Calculated properties

Task: estimate the HSE result for SnO(SO4) [Pnma] (remark: without LO-TO splitting).
Answer: highest phonon wavenumber at q = 0 (without LO–TO splitting) 1245 cm^-1

Task: estimate the Boltzmann equation in r2SCAN+U, with Ca's mass set to 87.6 result for Cu2Ca3O5 [#71] (temperature: 300, mass of: Ca, mass: 87.6).
Answer: average phonon linewidth-to-frequency ratio at 300 K from the r2SCAN+U Boltzmann transport equation with the mass of one element modified 3.08 %, interband tunnelling share of the lattice thermal conductivity at 300 K (Boltzmann equation, r²SCAN+U, modified mass for one element) 8.57 %, ratio of four-phonon to total scattering for heat-transporting modes at T = 300 K in an r2SCAN+U BTE calculation with the mass of one atomic species altered 10.0 % and phonon mean free path at 50% cumulative lattice thermal conductivity at 300 K (BTE, r2SCAN+U, one element's mass changed) 14.8 nm